Calculations on the nitrogen recoil atom in BN (hexagonal BN structure, bonded to 3 B, 192-atom cell at 0 K, at r2SCAN+rVV10's lattice, kicked about 3° off [0001], 88° from pointing at a bonded neighbour, on a line that passes 0.2 Å from the B atom 3.2 Å ahead) with r2SCAN molecular dynamics (remark: not checked against measurements; from the kinematics of one head-on collision with a free atom) yield an E_min of H ions to transfer Ed (any surviving defect) of 124 eV, an E_min of He ions to transfer Ed (any surviving defect) of 45.0 eV, an E_min of B ions to transfer Ed (any surviving defect) of 31.6 eV, an E_min of F ions to transfer Ed (any surviving defect) of 31.8 eV, an E_min of Ar ions to transfer Ed (any surviving defect) of 40.5 eV and an E_min of As ions to transfer Ed (any surviving defect) of 58.6 eV. With r2SCAN molecular dynamics, we obtain for a recoiling Ga atom in GaSb (F-43m) (bonded to 4 Sb, 144-atom cell at 0 K, kicked along [-1 0.15 0.55], 46° from pointing at a bonded neighbour, on a line that passes 1.2 Å from the Sb atom 4.9 Å ahead) (remark: not checked against measurements; the atoms were still rearranging at a trajectory's end; from the kinematics of one head-on collision with a free atom) an E_min of H ions to transfer Ed (any surviving defect) of 422 eV, an E_min of He ions to transfer Ed (any surviving defect) of 115 eV, an E_min of B ions to transfer Ed (any surviving defect) of 51.0 eV, an E_min of F ions to transfer Ed (any surviving defect) of 35.2 eV, an E_min of Ar ions to transfer Ed (any surviving defect) of 25.6 eV and an E_min of As ions to transfer Ed (any surviving defect) of 23.7 eV. Calculations on a recoiling Sb atom in AlSb (F-43m) (bonded to 4 Al, 144-atom cell at 0 K, kicked about 3° off [111], 68° from pointing at a bonded neighbour, on a line that passes 2.3 Å from the Al atom 4.6 Å ahead) with r2SCAN molecular dynamics (remark: not checked against measurements; from the kinematics of one head-on collision with a free atom) yield an E_min of H ions to transfer Ed (any surviving defect) of 384 eV, an E_min of He ions to transfer Ed (any surviving defect) of 101 eV, an E_min of B ions to transfer Ed (any surviving defect) of 41.7 eV, an E_min of F ions to transfer Ed (any surviving defect) of 26.8 eV, an E_min of Ar ions to transfer Ed (any surviving defect) of 16.8 eV and an E_min of As ions to transfer Ed (any surviving defect) of 13.3 eV. With r2SCAN molecular dynamics, we obtain for the aluminum recoil atom in AlAs (F4̄3m) (primary knock-on atom with 4 bonds to arsenic, 0 K simulation cell of 144 atoms, launched roughly 3° off [111] and 3° from head-on toward a bonded neighbor, launch line passing 0.1 Å from the arsenic atom 2.5 Å ahead) (remark: not checked against measurements; from the kinematics of one head-on collision with a free atom) an E_min of H ions to transfer Ed (any surviving defect) of 171 eV, an E_min of He ions to transfer Ed (any surviving defect) of 52.7 eV, an E_min of B ions to transfer Ed (any surviving defect) of 29.0 eV, an E_min of F ions to transfer Ed (any surviving defect) of 24.4 eV, an E_min of Ar ions to transfer Ed (any surviving defect) of 24.6 eV and an E_min of As ions to transfer Ed (any surviving defect) of 30.4 eV. With r2SCAN molecular dynamics, we obtain for the oxygen recoil atom in GaInO₄Zn (layered, Ga/Zn ordering, b < a < c, PKA with 2 Ga and 2 Zn nearest neighbours, 182 atoms at 0 K, fired in the [0.54 1 0.46] direction, 52° from the closest bond, track passing 1.1 Å from the In atom 4.6 Å ahead) (remark: this method missed its lab check in oxides; may be off, as a trajectory didn't conserve energy well; may depend on the k-points and the cell's size; from the kinematics of one head-on collision with a free atom) an E_min of H ions to transfer Ed (any surviving defect) of 61.4 eV, an E_min of He ions to transfer Ed (any surviving defect) of 21.4 eV, an E_min of B ions to transfer Ed (any surviving defect) of 14.2 eV, an E_min of F ions to transfer Ed (any surviving defect) of 13.8 eV, an E_min of Ar ions to transfer Ed (any surviving defect) of 16.8 eV and an E_min of As ions to transfer Ed (any surviving defect) of 23.6 eV.